First-principles data

With B2GP-PLYP-D3(BJ)//ωB97X-D3(BJ), we obtain for the gas-phase dissociative ionization e⁻ + IrCp(CO)(thf) → IrCp(thf) + CO⁺ + 2 e⁻ (thf: tetrahydrofuran) (remark: not checked against measurements; a ground state's spin is unsure) a thermochemical threshold energy at 0 K of 17.20 eV.
With CCSD(T)//ωB97X-D3(BJ), we obtain for the gas-phase dissociative electron attachment e⁻ + AlMe2(OCH2CF3) → AlMe2 + OCH2CF3⁻ (remark: not checked against measurements) a thermochemical threshold energy at 0 K of 2.76 eV.
With ωB97M-V//ωB97X-D3(BJ), we obtain for the gas-phase dissociative ionization e⁻ + Co(CO)2(NO)(NCMe) → Co(CO)2(NCMe)⁺ (rearranged) + NO + 2 e⁻ (NCMe: acetonitrile) (remark: not checked against measurements; spin-contaminated) a thermochemical threshold energy at 0 K of 7.13 eV.
Calculations on dissociative ionization of gaseous Ta(NH2)5 to Ta(NH2)4⁺ + NH2 + 2e⁻ by electron impact with CCSD(T)//ωB97X-D3(BJ) (remark: not checked against measurements) yield a thermochemical threshold energy at 0 K of 8.66 eV.
With ωB97M-V//ωB97X-D3(BJ), we obtain for the electron-induced gas-phase heterolytic cleavage of TeH(NiPr2) to TeH⁻ and NiPr2⁺ with rearrangement of the cation (remark: not checked against measurements) a thermochemical threshold energy at 0 K of 4.20 eV.
Calculations on the gas-phase ion-pair formation e⁻ + VH(NHMe)3 → VH(NHMe)2⁻ + NHMe⁺ (rearranged) + e⁻ with ωB97M-V//ωB97X-D3(BJ) (remark: not checked against measurements; unsure, as CCSD(T) disagrees) yield a thermochemical threshold energy at 0 K of 8.22 eV.
With CCSD(T)//ωB97X-D3(BJ), we obtain for the gas-phase dissociative ionization e⁻ + C5Me5H → C5Me5 + H⁺ + 2 e⁻ (parent molecule: pentamethylcyclopentadiene) a thermochemical threshold energy at 0 K of 16.98 eV.
Calculations on the gas-phase dissociative electron attachment e⁻ + VH(NHMe)3 → VH(NHMe)2⁻ + NHMe with r2SCAN-D4//ωB97X-D3(BJ) (remark: not checked against measurements) yield a thermochemical threshold energy at 0 K of 2.67 eV.
With r2SCAN-D4//ωB97X-D3(BJ), we obtain for the gas-phase dissociative ionization GeCl3(hfac) + e⁻ → GeCl3 + hfac⁺ (rearranged) + 2 e⁻ (hfac: hexafluoroacetylacetonato) (remark: not checked against measurements) a thermochemical threshold energy at 0 K of 12.79 eV.
With PBE0-D3(BJ)//ωB97X-D3(BJ), we obtain for the gas-phase dissociative ionization e⁻ + VCpF → VF⁺ + Cp + 2 e⁻ (remark: not checked against measurements) a thermochemical threshold energy at 0 K of 11.99 eV.
Calculations on the gas-phase dissociative ionization e⁻ + Se(NHMe)(NEtMe) → Se(NEtMe)⁺ + NHMe + 2 e⁻ with ωB97M-V//ωB97X-D3(BJ) (remark: not checked against measurements) yield a thermochemical threshold energy at 0 K of 9.61 eV.
Calculations on the gas-phase ion-pair formation e⁻ + W(vtms)(CO)4 → W(CO)4⁻ + SiMe3(vinyl)⁺ + e⁻ (vtms: vinyltrimethylsilane) with r2SCAN-D4//ωB97X-D3(BJ) (remark: not checked against measurements) yield a thermochemical threshold energy at 0 K of 8.66 eV.